interstitial H near the interface of nitrided SiO2 on 4H-SiC(11-20), amorphous SiO2 layer, 5.5 Å away from interface 1, bonded to 1 oxygen when the charge is +1 and to 1 silicon when it is -1 by DFT-HSE06 (remark: one site in one model; shallow levels aren't counted; its depth differs with its charge) -> thermodynamically stable charge state with EF at the 4H-SiC valence band maximum 1 e, stable defect charge in the n-type limit (EF = E_CBM) of 4H-SiC -1 e